DFT results

| Compound | Symmetry | Theory | Density ρ [g/cc] | Nearest-neighbor distance averaged over all atoms [Å] | Cell parameter a [Å] | b [Å] | Lattice constant c [Å] | Angle β between the conventional lattice vectors a and c [deg] |
|---|---|---|---|---|---|---|---|---|
| Mg<sub>2</sub>SnRb<sub>2</sub>Te<sub>4</sub> | C2/m | DFT-r2SCAN | 4.275 | 3.028 | 17.21 | 4.633 | 8.751 | 109.1 |